Compound; Symmetry; System; Functional; Lowest zone-center optical phonon frequency (negative if imaginary) [1/cm]
AgLa5; P4/mmm; +3% equibiaxial strain in (110); r2SCAN; 35.71